First-principles data

r2SCAN meta-GGA run on PrRh3C(111) (space group Pm-3m, no. 221), a half-occupied layer of C termination above PrRh3 finished: work function = 4.1 eV